- a 4-layer stack of MoS2 in AbA BcB CbC BaB stacking, sites lettered from the bottom, anions in capitals: r²SCAN+rVV10 separation of the closest atomic planes of layers 1 and 2 (numbered bottom to top) 3.099 angstrom, separation of the closest atomic planes of layers 2 and 3 (numbered bottom to top) 3.112 angstrom, separation of the closest atomic planes of layers 3 and 4 (numbered bottom to top) 3.099 angstrom
- a 5-layer stack of WS2 in AbA BcB AbA BcB CbC stacking, sites lettered from the bottom, anions in capitals: r²SCAN+rVV10 separation of the closest atomic planes of layers 1 and 2 (numbered bottom to top) 3.129 angstrom, separation of the closest atomic planes of layers 2 and 3 (numbered bottom to top) 3.120 angstrom, separation of the closest atomic planes of layers 3 and 4 (numbered bottom to top) 3.119 angstrom, separation of the closest atomic planes of layers 4 and 5 (numbered bottom to top) 3.136 angstrom